First-principles data

At the PBEsol level, a (11-20) surface slab of Hg2S5Zn3 (about 8 Å thick (on the ordered crystal's own axes)) shows an IP of 5.89 eV.
At the PBE level, the (10-10) surface of CGaNb2 (P63/mmc) (13.4 Å film) (remark: doubtful: it includes the strain energy of another functional's geometry) shows a γ_surf of 2.70 J m⁻².
At the PET-MAD-S 1.6 (machine-learned potential) level, L10 PdAu (P4/mmm) shows a V/N of 16.3 Å3/atom.
At the RPBE level, GaInLi3 (R3m) shows an elastic tensor component C33 of 79.00 GPa and an elastic tensor component C44 of 21.42 GPa.
At the HSE06 level, the (010) surface of Zr4CrN5 (Immm) (6.8 Å film) shows a maximum local spin moment of 2.897 Bohr magnetons.
At the r2SCAN+D3(BJ) level, the (110) surface of c-AsB (15.3 Å film) shows an electron affinity (EA) of 4.73 eV.
According to PBEsol, the (100) surface of NbSb2Ta (Imm2) (7.4 Å film) has a γ_surf of 1.92 J m⁻².
At the PET-MAD-S 1.6 (machine-learned potential) level, a tin-on-cadmium substitution in CdMgO5Zn3 (R3m) (1 in 4) shows a substitution energy E_sub of 0.04 eV.
At the r2SCAN level, Al3In5N4P4 (Cm) (remark: doubtful: it includes the strain energy of another functional's geometry) shows a mixing enthalpy with respect to R3m Al2NP and R3m In2NP of -9.267 meV per atom.
According to revPBE, the (010) surface of CsPbBr3 (Pnma) (4.5 Å film) (remark: doubtful: it includes the strain energy of another functional's geometry) has a γ_surf of -0.01 J m⁻².
According to HSEsol, the (010) surface of GeSiSn (Cm) (4.2 Å film, hydrogen-capped) has an IP of 5.46 eV.
At the vdW-DF-cx level, Ge2PdPt3Si2 (Pm) shows an electronic density of states near the Fermi level (within about 0.4 eV) of 0.255 states/eV per atom.